With B2GP-PLYP-D3(BJ)//ωB97X-D3(BJ), we obtain for the gas-phase dissociative electron attachment e⁻ + IrOCl2 → IrOCl⁻ + Cl (remark: not checked against measurements; a ground state's spin is unsure; spin-contaminated) a thermochemical threshold at 0 K of 0.47 eV.
Calculations on the gas-phase reaction e + RhH(PF3)3 → Rh(PF3)3 + H⁺ + 2e with PBE0-D3(BJ)//ωB97X-D3(BJ) (remark: not checked against measurements) yield a thermochemical threshold at 0 K of 16.69 eV.
With ωB97M-V//ωB97X-D3(BJ), we obtain for the gas-phase ion-pair formation e⁻ + ZrMeCl3 → ZrCl3⁺ + CH3⁻ + e⁻ (remark: not checked against measurements) a thermochemical threshold at 0 K of 10.83 eV.
With PBE0-D3(BJ)//ωB97X-D3(BJ), we obtain for the electron-impact fragmentation of CrO2H2 gas into a rearranged Cr(O)H2⁺ cation and the atomic anion O⁻ (remark: not checked against measurements; the double hybrid and the other functionals disagree) a thermochemical threshold at 0 K of 11.11 eV.
Calculations on the gas-phase dissociative electron attachment e⁻ + GaHFCl → GaFCl⁻ + H with B2GP-PLYP-D3(BJ)//ωB97X-D3(BJ) (remark: not checked against measurements) yield a thermochemical threshold at 0 K of 0.31 eV.
With r2SCAN-D4//ωB97X-D3(BJ), we obtain for the gas-phase dissociative electron attachment e⁻ + nBuOH → CH2CH2OH + C2H5⁻ (parent molecule: 1-butanol) (remark: not checked against measurements) a thermochemical threshold at 0 K of 3.76 eV.
Calculations on the reaction BF(NH2)(g) + e⁻ → BF⁺(g) + NH2⁻(g) + e⁻ with B2GP-PLYP-D3(BJ)//ωB97X-D3(BJ) (remark: not checked against measurements) yield a thermochemical threshold at 0 K of 13.67 eV.
Calculations on dissociative attachment of a free electron to an isolated LuS molecule producing Lu and S⁻ with ωB97M-V//ωB97X-D3(BJ) (remark: not checked against measurements; includes a large, rough spin-orbit shift; an atom's spin-orbit lowering may be too small) yield a thermochemical threshold at 0 K of 2.86 eV.
With PBE0-D3(BJ)//ωB97X-D3(BJ), we obtain for electron-impact cracking of SiClI2 gas to SiI2⁺ + Cl + 2e⁻ (remark: not checked against measurements) a thermochemical threshold at 0 K of 11.66 eV.
With B2GP-PLYP-D3(BJ)//ωB97X-D3(BJ), we obtain for CI2⁻ formation by electron attachment to gas-phase CFI2 with loss of a neutral fluorine atom (remark: not checked against measurements) a thermochemical threshold at 0 K of 2.08 eV.
Calculations on electron-impact cracking of SiH2(OSiH3) gas to SiH(OSiH3)⁺ + H + 2e⁻ with B2GP-PLYP-D3(BJ)//ωB97X-D3(BJ) (remark: not checked against measurements) yield a thermochemical threshold at 0 K of 10.67 eV.
With r2SCAN-D4//ωB97X-D3(BJ), we obtain for the gas-phase ion-pair formation e⁻ + BMe2(StBu) → BMe2⁺ + StBu⁻ + e⁻ (remark: not checked against measurements) a thermochemical threshold at 0 K of 8.45 eV.